DFT results

Calculations on the band of the O-H stretch of OH bonded to Ga (one mode per cell) at the reacting site after the step Ga-O-H* + HfCl4 → Ga-O-HfCl3* + HCl (earlier: GaMe3 binds at O-H and loses Me as CH4, then H2O replaces the grafted group's Me with OH, releasing CH4 (twice)) on hydroxylated α-cristobalite SiO₂(101) (single silanols, 4.9 OH/nm²) (1.6 nm² cell) with r²SCAN+rVV10 (remark: such values missed their lab check in r2SCAN+rVV10; the product may have lower forms) yield a harmonic wavenumber of 3832 cm-1, an anharmonic wavenumber (Morse estimate) of 3647 cm-1 and a harmonic wavenumber with D in place of H of 2791 cm-1.
With r²SCAN, we obtain for a pair made of a fluorine interstitial defect and a fluorine interstitial defect in alpha-Ge (at the measured lattice, charge 0, C2h symmetry, local vibrational mode: the 3rd highest of 4, shared by the defect's F and F) (remark: the cell may be too small) a harmonic wavenumber of 338 cm-1 and a harmonic wavenumber (64-site cell, one k-point) of 342 cm-1.
With rev-vdW-DF2, we obtain for the band of the C-H stretch of CH2 bonded to two C (the higher in wavenumber of 2 such; one mode per cell) at the reacting site after the step Ru(chd)(CO)3 → Ru(chd)(CO)2* + CO (chd = 1,3-cyclohexadiene) on hydroxylated α-Al2O3(0001), with 15.3 bridging OH per nm² (1.4 nm² cell) (remark: such values missed their lab check in r2SCAN+rVV10; the product may have lower forms) a harmonic wavenumber of 2960 cm-1.
With HSE06 at r²SCAN's lattice, we obtain for a pair made of nitrogen replacing oxygen and strontium replacing hafnium in ordered Hf₀.₅Zr₀.₅O₂ (Pc, no. 7) (polar orthorhombic phase, Hf and Zr in alternate (001) planes, charge +2, at a 3-fold site of O, C1 symmetry, local vibrational mode: the highest of 2) (remark: its lab check passed, but had no case like this) a harmonic wavenumber of 1221 cm-1.
Calculations on a pair made of magnesium replacing silicon and a silicon-on-carbon antisite defect in 4H-SiC (4H polytype, charge -1, C3v symmetry, local vibrational mode: the 2nd highest of 4, mostly of atoms other than the defect's Mg, 2-fold degenerate, in a phonon gap) with HSE06 at r²SCAN's lattice (remark: its lab check passed, but had no case like this) yield a harmonic wavenumber of 711 cm-1.
Calculations on a pair made of a nitrogen self-interstitial and a nitrogen self-interstitial in wurtzite AlN (P6₃mc, no. 186) (charge +2, Cs symmetry, local vibrational mode: the highest of 4, shared by the defect's N and N) with r²SCAN yield a harmonic wavenumber of 1431 cm-1, a harmonic wavenumber (¹⁵N in place of ¹⁴N at both of the defect's N) of 1385 cm-1 and a harmonic wavenumber (¹⁵N in place of ¹⁴N at an N 1.34 Å from the defect's N) of 1430 cm-1.
Calculations on the band of the antisymmetric deformation of CH3 bonded to Ir (2 modes per cell) at the reacting site before the step Me* → CH2* + H* (earlier: Me is adsorbed alone) on clean Ir(111) (1.0 nm² cell) with PBEsol (remark: such values missed their lab check in r2SCAN+rVV10) yield a harmonic wavenumber (intensity-weighted mean) of 1352 cm-1.
Calculations on the band of the antisymmetric Ti-O stretch of O bonded to Si and three Ti (2 modes per cell) at the reacting site after the step O-H* + SiMe3(NMe2) → O-SiMe3* + HNMe2 on TiN(111) with 1 ML O in the next-layer N positions and H on one third of the O (0.9 nm² cell) with r²SCAN+rVV10 (remark: such values missed their lab check in r2SCAN+rVV10; an idealized termination; the product may have lower forms; less sure, as it couples to atoms that were held) yield a harmonic wavenumber (intensity-weighted mean) of 395 cm-1 and a harmonic wavenumber with D in place of H of 381 cm-1.
Calculations on the band of the Si-Cl stretch of Cl bonded to Si (one mode per cell) at the reacting site after the step SiH3Cl(g) → SiH2Cl* + H* (at neighbouring atoms of two dimers in one row (bare Si and bare Ge)) on clean (2 × 1) Si(001) surface (2.4 nm² cell) with rev-vdW-DF2 (remark: the product may have lower forms) yield a harmonic wavenumber of 509 cm-1.
With rev-vdW-DF2, we obtain for the band of the rock of CH3 bonded to two Mo and Pt (2 modes per cell) at the reacting site after the step Pt(MeCp)Me3 → Pt(MeCp)Me2* + Me* on bare Mo(110) (1.1 nm² cell) (remark: such values missed their lab check in r2SCAN+rVV10; other bonds also changed, which the equation doesn't show; the product may have lower forms) a harmonic wavenumber (intensity-weighted mean) of 716 cm-1.
With rev-vdW-DF2, we obtain for the band of the Hf-F stretch of F bonded to Hf and W (mixed with the symmetric Hf-O stretch of OH bonded to two Hf; the higher in wavenumber of 2 such; 2 modes per cell) at the reacting site after the step O-H* + WF6 → O-WF5* + HF on hydroxylated monoclinic HfO2(-111), with 2.3 terminal OH and 2.3 bridging OH per nm² (1.3 nm² cell) (remark: such values missed their lab check in r2SCAN+rVV10; other bonds also changed, which the equation doesn't show; the product may have lower forms; less sure, as it couples to atoms that were held) a harmonic wavenumber (intensity-weighted mean) of 475 cm-1.
Calculations on the band of the scissor of AsH2 bonded to Si (one mode per cell) at the reacting site after the step AsH3(g) → AsH2* + H* (at the two atoms of one dimer (bare Si and bare Si)) on clean 2×1-reconstructed Si₀.₇₅Ge₀.₂₅(001) surface (2.4 nm² cell) with r²SCAN+rVV10 (remark: the product may have lower forms) yield a harmonic wavenumber of 969 cm-1 and a harmonic wavenumber with D in place of H of 690 cm-1.
With r²SCAN, we obtain for a pair made of fluorine replacing sulfur and a hydrogen interstitial defect in 2H-MoS₂ (P6₃/mmc, no. 194) (2H polytype, at the measured lattice, charge -1, Cs symmetry, local vibrational mode: the 3rd highest of 4) a harmonic wavenumber of 872 cm-1 and a harmonic wavenumber (D in place of the defect's H) of 626 cm-1.
With r²SCAN, we obtain for a pair made of indium replacing gallium and lithium replacing gallium in hexagonal GaN (charge -2, Cs symmetry, local vibrational mode: the 9th highest of 9, in a phonon gap) (remark: its lab check passed, but had no case like this) a harmonic wavenumber of 416 cm-1, a harmonic wavenumber (⁶Li in place of ⁷Li at the defect's Li) of 424 cm-1 and a harmonic wavenumber (¹⁵N in place of ¹⁴N at an N 2.02 Å from the defect's Li) of 412 cm-1.
With r²SCAN, we obtain for a pair made of aluminum replacing lanthanum and hafnium replacing lanthanum in A-La₂O₃ (charge +1, C1 but nearly Cs symmetry, local vibrational mode: the 5th highest of 5) (remark: its lab check passed, but had no case like this; may lie within the host's longitudinal optical band) a harmonic wavenumber of 570 cm-1.
With HSE06 at r²SCAN's lattice, we obtain for a pair made of magnesium replacing silicon and titanium replacing silicon in β-Si₃N₄ (charge -1, C1 symmetry, local vibrational mode: the highest of 4, mostly of atoms other than the defect's Mg) a harmonic wavenumber of 1210 cm-1.
With HSE06 at r²SCAN's lattice, we obtain for a pair made of aluminum replacing zinc and nitrogen replacing selenium in zinc blende ZnSe (F4̄3m, no. 216) (charge 0, C3v symmetry, local vibrational mode: the highest of 4, shared by the defect's Al and N) a harmonic wavenumber (64-site cell, one k-point) of 698 cm-1.
With r²SCAN+rVV10, we obtain for the band of the symmetric B-Cl stretch of Cl bonded to B and Ru (mixed with the Ru-B stretch of B bonded to two Cl and three Ru; one mode per cell) at the reacting site after the step BCl3 → BCl2* + Cl* on bare Ru(0001) (1.0 nm² cell) (remark: such values missed their lab check in r2SCAN+rVV10; the product may have lower forms) a harmonic wavenumber of 306 cm-1.
Calculations on a loss peak (mostly the O-H stretch of hydrogen-bonded OH bonded to Ga and In; the higher in wavenumber of 2 such) in the infrared difference spectrum (after less before, reacting groups only, field normal to the surface, 20 cm-1 line width) of the step O-SiH2(NEt2)* + H2O → O-SiH2(OH)* + HNEt2 (earlier: SiH2(NEt2)2 binds at O-H and loses NEt2 as HNEt2) on amorphous InGaZnO4 with 6.9 OH per nm² (1.2 nm² cell) with r²SCAN+rVV10 (remark: such values missed their lab check in r2SCAN+rVV10; one small patch, and a learned potential made the glass; the product may have lower forms) yield a harmonic wavenumber of 3412 cm-1.
With r²SCAN, we obtain for a pair made of a missing arsenic atom and a hydrogen interstitial defect in cubic BAs (F4̄3m, no. 216) (charge +1, C3v symmetry, local vibrational mode: the highest of 3 found about its light atoms, mainly a stretch of B-H) a harmonic wavenumber of 2467 cm-1, a harmonic wavenumber (64-site cell, one k-point) of 2464 cm-1, a harmonic wavenumber (D in place of the defect's H) of 1816 cm-1 and a harmonic wavenumber (¹⁰B in place of ¹¹B at a B 1.20 Å from the defect's H) of 2477 cm-1.
With PBEsol, we obtain for the band of the C-C stretch of CH bonded to two C (mixed with the bend of CH bonded to two C and Co; the 4th highest in wavenumber of 4 such; one mode per cell) at the reacting site after the step aniline → NHPh* + H* (aniline dissociates at a bond to H) on clean Co(0001) (0.8 nm² cell) (remark: such values missed their lab check in r2SCAN+rVV10; the product may have lower forms) a harmonic wavenumber of 904 cm-1.
Calculations on a pair made of silicon replacing aluminum and silicon replacing aluminum in zinc blende AlAs (F4̄3m, no. 216) (charge 0, Cs symmetry, local vibrational mode: the 6th highest of 6 found about its light atoms, in a phonon gap) with r²SCAN (remark: its lab check passed, but had no case like this; the defect has a further local mode, which wasn't calculated) yield a harmonic wavenumber of 240 cm-1 and a harmonic wavenumber (³⁰Si in place of ²⁸Si at both of the defect's Si) of 235 cm-1.
With RPBE at r²SCAN's lattice, we obtain for a pair made of boron replacing silicon and phosphorus replacing silicon in zircon-type HfSiO₄ (charge 0, Cs symmetry, local vibrational mode: the 2nd highest of 6, mostly of atoms other than the defect's P and B, in a phonon gap) (remark: its lab check passed, but had no case like this) a harmonic wavenumber of 856 cm-1.
Calculations on the band of the Mo-O stretch of O bonded to Mo (one mode per cell) at the reacting site after the step MoO2Cl* → MoO2* + Cl* (earlier: MoO2Cl2 dissociates at its bond to Cl) on bare anatase TiO2(101) (1.2 nm² cell) with PBEsol (remark: such values missed their lab check in r2SCAN+rVV10; the product may have lower forms) yield a harmonic wavenumber of 1017 cm-1.
Calculations on the band of the antisymmetric deformation of CH3 bonded to N (the lower in wavenumber of 2 such; one mode per cell) at the reacting site after the step SiMe3(NMe2) → SiMe3* + NMe2* on clean Cu(111) (0.9 nm² cell) with rev-vdW-DF2 (remark: such values missed their lab check in r2SCAN+rVV10; the product may have lower forms) yield a harmonic wavenumber of 1369 cm-1.
Calculations on a pair made of boron replacing magnesium and fluorine replacing oxygen in magnesium oxide (MgO) (Fm3̄m, no. 225) (charge +2, Cs symmetry, local vibrational mode: the 3rd highest of 4, mostly of atoms other than the defect's B and F) with HSE06 at r²SCAN's lattice (remark: its lab check passed, but had no case like this) yield a harmonic wavenumber of 883 cm-1.
Calculations on the band of the wag of SH2 bonded to Zn (the 3rd highest in wavenumber of 3 such; one mode per cell) at the reacting site after the step S-H* + MoO2Cl2 → S-MoO2Cl* + HCl on H₂S/zb-ZnS(110) (one molecule per top-layer Zn, 1/3 dissociated into SH and H) (1.2 nm² cell) with rev-vdW-DF2 (remark: the product may have lower forms) yield a harmonic wavenumber of 499 cm-1.
Calculations on the band of the bend of OH bonded to Si (mixed with the Si-O stretch of OH bonded to Si; motion of the slab's own bonds; one mode per cell) at the reacting site before the step O-H* + SiMe3(NMe2) → O-SiMe3* + HNMe2 on Si₀.₅Ge₀.₅(100) bearing OH at the Si end and H at the Ge end of each dimer, zigzagging along the dimer row (1.2 nm² cell) with PBEsol (remark: one random arrangement of the alloy) yield a harmonic wavenumber of 858 cm-1.
Calculations on a boron self-interstitial in cubic BN (charge 0, C2v symmetry, local vibrational mode: the 3rd highest of 3) with HSE06 at r²SCAN's lattice (remark: may lie within the host's longitudinal optical band) yield a harmonic wavenumber of 1359 cm-1.